Computed values

According to r2SCAN+rVV10, Mg2AlTaO6 (R3) (on the lattice of Mg2ScTaO6) has a theoretical smallest valence-to-conduction band gap at the same k-point of 4.928 eV.

At the DD-RSH-CAM+SOC level, RuN3O3Br (P63mc) shows a theoretical smallest valence-to-conduction band gap at the same k-point of 3.804 eV.